Simulation summary

| compound | symmetry | functional | electron effective mass [m_e] |
|---|---|---|---|
| Ba2ScNbS6 | R-3m, rhombohedral | r2SCAN meta-GGA | 0.30 |
| Rb2TaBr5Cl | I4mm | r2SCAN+rVV10 | 1.60 |
| RbFeNbS3 | P2_1/m, monoclinic | r2SCAN meta-GGA | 0.98 |
| C16H16CuN2O10 | P-1 | r2SCAN+rVV10 | 15.00 |
| Sr3SmRhO6 | R-3c, rhombohedral | r2SCAN meta-GGA | 4.10 |
| Sr3Pt2O6 | C2/c, monoclinic | r2SCAN meta-GGA | 5.60 |
| C16H12O10 | P-1, triclinic | r2SCAN+rVV10 | 11.00 |
| BaLaNiSe3 | Cmcm | r2SCAN+rVV10 | 1.90 |
| C15H15MnN4O5 | P-1, triclinic | r2SCAN+rVV10 | 11.00 |
| Na3Bi2NpTe6 | C2/m | r2SCAN+rVV10 | 0.90 |
| scandium oxide | Pna2_1, orthorhombic | r2SCAN meta-GGA | 7.10 |
| Ag4ZrS4 | I-42m | r2SCAN meta-GGA | 0.49 |
| NaYSn2Br8 | P2/m, monoclinic | r2SCAN+rVV10 | 0.67 |
| C18H14N2O3 | P-1, triclinic | r2SCAN+rVV10 | 13.00 |
| TlOF | Pnma | r2SCAN meta-GGA | 0.32 |
| C10H6Br4Cl2HgN2 | P-4b2, tetragonal | r2SCAN+rVV10 | 2.20 |